First-principles data

Q: What does r²SCAN+rVV10 give for the band of the bend of CH bonded to two C (the 4th highest in wavenumber of 8 such; 2 modes per cell) at the reacting site after the step O-H* + SiPh(OMe)3 → O-SiPh(OMe)2* + MeOH on low-cristobalite SiO2(101) (single-silanol coverage: 4.9 nm⁻²) (slab model with a cell area of 1.6 nm²) (remark: such values missed their lab check in r2SCAN+rVV10; the product may have lower forms)?
A: The lowest harmonic frequency in the band is 994 cm^-1 and the highest harmonic normal-mode frequency within the band is 1020 cm^-1.